Computed values

crystal & symmetry & system & theory & remark & result \\
\hline
a rearranged form of bare monoclinic HfO2(001), after adsorbing 8.5 HCl per nm² & - & 1.05 nm² cell & rev-vdW-DF2//r²SCAN+rVV10 & a rebuilt layer, which a real surface needn't reach & vacuum level shift relative to the unmodified surface, referenced to the electrostatic potential deep in the slab 1.00 eV \\
gas-phase reaction N2H4 → 2 NH2 & - & - & optB88-vdW//PBE0-D3(BJ) & not checked against measurements & molar reaction enthalpy at 298 K 272.8 kJ/mol \\
the gas-phase reaction MoO2I → MoOI + O & - & - & RPBE//PBE0-D3(BJ) & not checked against measurements & molar reaction enthalpy at 298 K 638.3 kJ/mol \\
Ti(NH$_{3}$)I$_{4}$* → Ti(NH$_{2}$)(HI)I$_{3}$* on N/Ti-terminated TiN(100) & - & - & harmonic transition-state theory on rev-vdW-DF2 & this method missed its lab check on barriers; further bonds break past the saddle & log₁₀ of the forward rate constant k$_{f}$ (s⁻¹) at 200 °C -8.3; log₁₀ of the forward rate constant k$_{f}$ (s⁻¹) at 300 °C -4.5; log₁₀ of the forward rate constant k$_{f}$ (s⁻¹) at 400 °C -1.8 \\
SiH + SiH$_{3}$⁺ product channel in the gas-phase dissociation of SiH$_{3}$SiH⁺ & - & - & ωB97M-V//ωB97X-D3(BJ) & not checked against measurements & energy change on dissociation at 0 K 2.40 eV \\
gas-phase dissociative electron attachment e⁻ + MoCpCl(CO) → MoCpCl⁻ + CO & - & - & ωB97M-V//ωB97X-D3(BJ) & not checked against measurements & 0 K thermochemical limit for the reaction 0.34 eV \\
β-trisilicon tetranitride & - & Au$_{\mathrm{i}}$ migration, path: the lowest for long-range travel along one line, charge -1 & DFT (PBEsol) & not checked against measurements & lowest principal value of the migration dipole tensor, P$_{saddle}$ − ⟨P$_{ground}$⟩ with the ground state averaged over its orientations (positive when it dilates the lattice) -1.5 eV; intermediate principal value of the saddle-point elastic dipole tensor relative to the orientation-averaged ground state (positive = expansive) 0.0 eV; largest principal value of the saddle-point elastic dipole tensor relative to the orientationally averaged ground-state dipole tensor (positive for lattice expansion) 0.0 eV \\
amorphous Ga-Zn oxide (Ga:Zn = 1:1) & - & Ga atom (with a share of the trapped electrons; neighbours O at 1.93, 1.94 and 1.95 Å; nearest metal Zn at 2.51 Å; 1.57 Å from the defect) at an O vacancy (charge 0; the missing O was bonded to 2 Ga and 1 Zn; nearest metals Zn at 1.6 Å, Ga at 1.6 Å, Ga at 2.7 Å, Zn at 3.7 Å and Ga at 3.7 Å) & LAK ΔSCF on r²SCAN geometries & not checked against measurements; a learned potential made the glass & Ga 2p core-level shift (CLS) from the mean Ga binding energy in the pristine film -0.50 eV \\
a-InGaZnO (In:Ga:Zn = 1:3:6) & - & O atom (bonded to 2 In, 1 Ga and 1 Zn at 1.95 to 2.27 Å), defect-free, quenched sample 2 & r²SCAN with semicore states & such values missed their lab check; a learned potential made the glass & NQCC C_Q for ¹⁷O 2.32 MHz \\
bare Cu(111) & - & ordered monolayer of the carboxylic acid C13H26O2 (R-COOH → RCOO* + ½ H2, R = dodecyl), 3.64 molecules per nm², 1 per cell & rev-vdW-DF2 & this kind of calculation missed its lab check; such tilts were far too large & chain tilt angle from the surface normal 49 deg \\
the gas-phase dissociation Si(O)MeCl⁺ → Si(O)Me⁺ + Cl & - & - & ωB97M-V//ωB97X-D3(BJ) & not checked against measurements & energy change on dissociation at 0 K 2.65 eV \\
a-InGaZnO (In:Ga:Zn = 1:2:1) & - & O atom (bonded to 2 Ga and 1 Zn; 3.58 Å from the defect) at an O vacancy (charge +2; the missing O was bonded to 2 In and 1 Ga; nearest metals Ga at 2.0 Å, In at 2.0 Å, In at 2.9 Å, In at 3.4 Å and Ga at 3.5 Å) & r2SCAN meta-GGA & such values missed their lab check; a learned potential made the glass; includes a lasting rearrangement of the glass & NQCC C_Q for ¹⁷O 5.83 MHz; quadrupolar asymmetry parameter η$_{Q}$ 0.63 \\
CF adsorbed on Rh(111) & - & - & rev-vdW-DF2 & - & shortest interfacial C–Rh bond, adsorbate C to surface Rh 1.98 Å; C–F bond length in the adsorbate 1.33 Å \\
a 3-layer stack of α-In2Se3 (fourfold side down) in AbBcA BaAcB AbBcA stacking & - & sites lettered from the bottom, anions in capitals & rev-vdW-DF2 & not checked against measurements & lattice constant set equal to that of the freestanding monolayer 4.057 Å \\
iron-doped HfO$_{2}$ in the polar Pca2_1 phase, Fe on 12.5% of cation sites with compensating V_O on 3.12% of O sites & - & stress-free, one quasi-random Hf28Fe4O62 cell, uniform polarization reversal with the polar and spacer layers swapping roles & DFT (PBEsol) & the same calculation in r2SCAN+rVV10 missed its lab check; an electronic state is unsure; another path to the same state is lower; real films switch at far lower fields & intrinsic switching field from the maximum slope of the energy path, forward 16.6 MV/cm; ideal coercive field from the steepest point of the switching energy profile, backward 14.7 MV/cm \\
gas-phase dissociation SiH2(nPr) → SiH2 + nPr & - & - & B2GP-PLYP-D3(BJ)//ωB97X-D3(BJ) & not checked against measurements & bond dissociation energy at 0 K 2.64 eV \\
Si(111) terminated with one F per outermost Si atom & - & etch step (*Si)3Si• + BCl3(g) → (*Si)3SiCl + BCl2(g) (the dangling bond taking Cl from BCl3), 1.15 nm² cell & transition-state theory on HSE06-D3(BJ)//r²SCAN+rVV10 & this method missed its lab check on barriers; semilocal DFT tends to lower or remove radicals' barriers; the products lie above the transition state & log10 of the rate per empty site in s⁻¹ for gas-phase reactant at 1 Torr crossing the barrier at 25 °C -12.3; log10 of the rate per empty site in s⁻¹ for gas-phase reactant at 1 Torr crossing the barrier at 250 °C -6.0; log10 of the rate per empty site in s⁻¹ for gas-phase reactant at 1 Torr crossing the barrier at 600 °C -2.4; log10 of the rate constant (s⁻¹) from the adsorbed state at 25 °C -6.8; log10 of the rate constant (s⁻¹) from the adsorbed state at 250 °C 1.6; log10 of the rate constant (s⁻¹) from the adsorbed state at 600 °C 6.1 \\
SiO$_{2}$/Si(001) system with nitrogen incorporation & - & mean line of the regular O atoms inside the amorphous SiO2 in a stack & PBEsol on HSE06 geometries & one small model of the interface & 1σ site-to-site variation in initial-state ΔBE(O 1s) 0.14 eV \\
carborundum & F-43m, No. 216 & (111) CTB, a rotation twin, with 10×10²⁰ free holes per cm³ & PBEsol on r²SCAN geometries & not checked against measurements & fault energy per unit area -16.3 mJ/m² \\
one In atom on free-standing monolayer 1H-WSe2 with O in place of one Se of the upper face & - & where it lands from below & r²SCAN+rVV10 & - & q$_{Bader}$(In) 0.66 e; shortest In–Se distance d$_{min}$ 2.96 Å \\
indium gallium zinc oxide & P2/m, No. 10 & vacancy–vacancy defect pair (V$_{\mathrm{O}}$–V$_{\mathrm{Ga}}$), Ga and Zn ordered in rows, charge 0, spin 1/2, on the O site with 2 Ga and 2 Zn at a mean 1.99 Å, about C1 symmetry, nucleus: Zn with 4 O at 1.91 to 2.00 Å, 2.34 Å from the atom with the most spin & r²SCAN on HSE06 geometries & - & ⁶⁷Zn quadrupolar coupling constant C$_{Q}$ -14.8 MHz; spin density integrated over the atom's Voronoi cell 0.031 electrons \\
amorphous SiO$_{2}$ surface carrying 4.1 × 10¹⁴ OH/cm² & - & band of the Si-O stretch of OH bonded to Si (mixed with the motion of the slab's own bonds; the lower in wavenumber of 2 such; one mode per cell) at the reacting site before the step O-H* + SiHCl3 → O-SiHCl2* + HCl, 1.5 nm² cell & DFT (PBEsol) & not checked against measurements; one small patch, and a learned potential made the glass; less sure, as it couples to atoms that were held & infrared band strength per cell for out-of-plane polarisation 6.9 km/mol \\
Si–N bond scission by aqueous HF/H$_{3}$PO$_{4}$ in the SiN_x model cluster Si(NH$_{2}$)$_{3}$-NHSiH$_{3}$ & - & 3 further explicit waters, etchant at 1 mol/L, its parts already together, associative path & r²SCAN-D4/SMD//B3LYP-D4 & this method missed its lab check; probably overstates the barrier, as another protonated group would leave first; ωB97M-V's Si-N barriers are far below those from measured etch rates & largest free energy barrier at 25 °C measured from the reactants or any preceding on- or off-pathway minimum 94.9 kJ/mol; base-10 logarithm of the per-bond Eyring rate in s⁻¹ at 25 °C and a pre-associated etchant concentration of 1 mol L⁻¹ -3.8 \\
the reaction Ru(acac)2(CO)2* → Ru(acac)2(CO)* + CO* on Ru(0001) precovered with 1.3 acac per nm² & - & 1.59 nm² cell, acac: acetylacetonate & harmonic transition-state theory on rev-vdW-DF2 & this method missed its lab check on clean surfaces' barriers; may be too fast, as any rise to the separated fragments isn't counted & log₁₀ of the forward rate constant k$_{f}$ (s⁻¹) at 200 °C 8.0; log₁₀ of the forward rate constant k$_{f}$ (s⁻¹) at 300 °C 8.9; log₁₀ of the forward rate constant k$_{f}$ (s⁻¹) at 400 °C 9.5 \\